DFT results

When the (010) surface of HfVO4 (P21/c) (7.7 Å film) is calculated with HSE06, the ionization potential is 6.5 eV. We ran PBEsol on a neutral Ba vacancy (V_Ba) (site 2 of 2) in Ba2BiNbO6 (#146) (30-site supercell, all Δμ = 0 relative to the elemental phases) and found that its defect formation energy is 6.4 eV. We ran r2SCAN+D4 on RbCdInCl6 (#149) and found that its computed largest E_g near the Fermi energy is 4.256 eV and its computed HOMO-LUMO gap is 4.256 eV. When Ge-site Pd (Pd_Ge) in orthorhombic magnesium germanium nitride (1 out of 8) is calculated with r2SCAN, the lattice constant a is 5.553 Å, the unit-cell edge length b is 6.633 Å, the unit cell dimension c is 5.185 Å, the mean dopant–neighbour distance over the 4 closest atoms is 2.033 Å and the change in average atomic volume is 1.728 %.